First-principles data

As measured, HfB2 (P6/mmm) has a resistivity of 9 μΩ cm (hexagonal) and a resistivity of 10.6 μΩ cm (298 K, probably sintered sample). We ran DFT (r2SCAN) on AlB2-type HfB2 (P6/mmm) (remark: doubtful: two programs disagree under PBEsol) and found that its resistivity from phonons at 300 K (in the basal plane) is 4.687 μΩ cm, its resistivity from phonons at 300 K (along c) is 5.692 μΩ cm and its electron-phonon coupling constant λ is 0.134.
We ran DFT-PBEsol on Mn2CdZnO4 (I-42m) (remark: not the ground state) and found that its density is 5.488 g/cm³, its mean distance to the nearest neighbour is 2.016 Å, its lattice constant a is 4.779 Å, its lattice constant c is 9.320 Å and its mean distance from the Mn site to its 4 nearest neighbours is 2.025 Å.
We ran DSH on brownmillerite Sr2In2O5 (uniaxial strain ∥ [100]: -0.8%) and found that its computed smallest direct gap is 3.629 eV.
When Ba2SF2 (No. 164) is calculated with DFT (r2SCAN), the density is 4.589 g/cm³, the mean distance to the nearest neighbour is 2.769 Å, the lattice constant a is 4.433 Å, the lattice constant c is 7.329 Å and the mean distance from the Ba site to its 4 nearest neighbours is 2.702 Å.
When CuSc2O (copper scandium oxide) (No. 160) (biaxially strained by +1.5% in the (0001) plane) is calculated with DFT-PBEsol (remark: without LO-TO splitting), the top optical phonon is 360 cm-1.
When Cu2ZrSe3 (copper zirconium selenide) (No. 12) is calculated with hybrid DFT (HSE06), the energy of formation is -0.9 eV/atom.
We ran hybrid DFT (HSE06) on Zr2PtPd (Amm2) and found that its energy of formation is -1.0 eV/atom.
When intermetallic ScTa2Ga4 (No. 139) is calculated with DFT-PBEsol, the lowest optical phonon at the zone centre (negative if imaginary) is 80.16 cm⁻¹, the resistivity from phonons at 300 K (in the basal plane) is 32.75 μΩ cm, the resistivity from phonons at 300 K (along c) is 23.12 μΩ cm, the electron-phonon coupling constant λ is 0.336 and the electrons' mean free path at 300 K is 6.598 nm.
When InAu2Sb (indium gold antimonide) (No. 166) is calculated with PET-OMAD-S (machine-learned potential), the lowest optical phonon at the zone centre (negative if imaginary) is 76.25 cm⁻¹.
We ran DFT (r2SCAN) on CuCNSe (No. 186) and found that its computed band gap is 2.2 eV.
When CdGe2O5 (C2/c) is calculated with DFT-PBEsol, the mean electron mass is 0.24 m_e.
We ran hybrid DFT (HSE06) on LuRhH6 (lutetium rhodium hydride) (No. 166) (lattice fixed to that of LaRhH6) and found that its computed band gap is 2.2 eV.
We ran HSE12s+SOC on PdAgO2 (palladium silver oxide) (No. 53) (remark: doubtful: a missing or small moment may come from starting with too little spin, or none) and found that its computed band gap is 0.0 eV.
When GeSiC2 (No. 187) is calculated with r2SCAN+rVV10, the volume is 15 Å³/atom.
We ran BEEF-vdW on intermetallic CuGaSn (No. 69) and found that its volume is 19 Å³/atom.
When Tl2CdZnF6 (thallium cadmium zinc fluoride) (No. 225) is calculated with DFT-PBEsol, the energy of formation is -2.0 eV/atom.
When intermetallic Pt3Au2 (No. 164) (biaxially strained by +3% in the (11-20) plane) is calculated with PET-OMAD-S (machine-learned potential), the lowest optical phonon at the zone centre (negative if imaginary) is 12.57 cm⁻¹.
When HgZn3Se2Te2 (No. 156) (uniaxial strain ∥ [11-20]: +3%) is calculated with DFT-PBEsol, the lowest optical phonon at the zone centre (negative if imaginary) is 21.04 cm⁻¹.
When Cs3AsO4 (No. 173) (lattice fixed to that of Tl3AsO4) is calculated with DFT (r2SCAN), the lowest optical phonon at the zone centre (negative if imaginary) is 49.79 cm⁻¹, the mean electronic relative permittivity is 2.998, the long-wavelength refractive index (mean over directions) is 1.732 and the birefringence (extraordinary less ordinary index) is 0.004.
We ran PET-OMat-S (machine-learned potential) on intermetallic Hf2WPd (No. 123) and found that its shear modulus (Hill average) is 50.36 GPa, its Young's modulus (Hill average) is 136.3 GPa, its elastic constant C11 is 206.4 GPa, its elastic constant C12 is 145.8 GPa, its elastic constant C13 is 122.3 GPa and its elastic constant C33 is 202.4 GPa.
When RhCuAl6 (Fm-3m) is calculated with TM (remark: doubtful), the density of states within about 0.2 eV of the Fermi level is 0.392 states/eV per atom.
When La2HfZrN2O4 (No. 5) is calculated with DFT-PBEsol, the volume is 14 Å³/atom.
When Na2AsPS4 (No. 1) (uniaxial strain ∥ [001]: +1%) is calculated with DFT-PBEsol, the static permittivity is 9.
When Cd3MgSTe3 (No. 156) is calculated with PET-MAD-S 1.6+D3(BJ) (machine-learned potential), the elastic constant C44 is 7.64 GPa, the Poisson's ratio (Hill average) is 0.385, the longitudinal speed of sound in a polycrystal is 3.335 km/s, the transverse speed of sound in a polycrystal is 1.443 km/s and the elastic Debye temperature is 153.6 K.
When Ba2RhTaO6 (barium rhodium tantalum oxide) (No. 225) is calculated with DFT-PBEsol, the computed band gap is 1.1 eV.
We ran RS-DDH on Sr2LaNbO6 (I4/m) and found that its computed smallest direct gap is 5.410 eV.
When Na2H6PtO6 (No. 147) is calculated with SCAN+rVV10, the energy of formation is -1.3 eV/atom.
Experimentally, unstrained SiC (3C, F-43m) has a band gap of 2.39 eV (298 K). When 3C-SiC (biaxially strained by +3% in the (111) plane) is calculated with DFT-PBEsol, the computed band gap is 1.1 eV.
We ran DFT (r2SCAN) on MoP2 (C2/m) and found that its energy of formation is -0.5 eV/atom.
We ran HISS on lithium niobite (LiNbO2) and found that its lowest optical phonon at the zone centre (negative if imaginary) is 70.50 cm⁻¹.
When AlS (aluminum sulfide) (No. 194) is calculated with sX-LDA (remark: without LO-TO splitting), the top optical phonon is 515 cm-1.
We ran hybrid DFT (HSE06) on CuGa3P2S2 (No. 115) and found that its volume is 20 Å³/atom.